Computed values

Crystal, Symmetry, Case, Functional, Remark, Result
t-tellurium, -, "(0001) surface plane, film thickness 11.9 Å", PBE, doubtful: it includes the strain energy of another functional's geometry, surface energy 0.20 J/m²
orthorhombic nickel germanide, Pnma, "(010) surface plane, film thickness 5.2 Å", LDA, -, surface energy 1.87 J/m²
cubic SnPb3Te4, Pm-3m, -, MACE-MPA-0 (machine-learned potential), -, G_VRH 20.55 GPa; Young's modulus E in the Hill approximation 52.33 GPa; maximum zone-centre vibrational frequency of the computational cell 71.94 cm^-1; ν (Hill average) 0.273; longitudinal acoustic velocity (polycrystalline average) 2.969 km/s; transverse wave speed c_T in a polycrystalline solid 1.659 km/s
cubic VFeSb, -, -, PBEsol, -, mean atomic volume 15.6 Å^3/atom